First-principles data

crystal & symmetry & method & mean interatomic distance between strontium and its 9 nearest neighbouring atoms [Å] \\
\hline
SrSO3 & P21/m & DFT-PBE & 2.736 \\